Simulation summary

zincblende BeS [F-43m], -3% [001] uniaxial strain
functional: DFT-PBE
hole effective mass (harmonic mean over directions): 0.455 m_e
strain-induced change in total energy: 4.979 meV atom⁻¹
uniaxial normal stress (compression negative): -3.555 GPa